BEEF-vdW run on Sc2ZrGaC in P4/mmm, on the lattice of Sc2TiGaC finished: density of states within about 0.2 eV of the Fermi energy = 0.387 states/eV per atom
r²SCAN run on monoclinic Ba6Se3Te2S in C2/m (remark: doubtful) finished: electron effective mass = 0.42 m₀
GGA-PBEsol run on tetragonal MnKS2 in I-4m2 (remark: not the ground state) finished: net magnetic moment μ = 1.0 Bohr magnetons per atom
SCAN+rVV10 run on monoclinic GaInS2Te in Cc finished: E_form = -0.6 eV per atom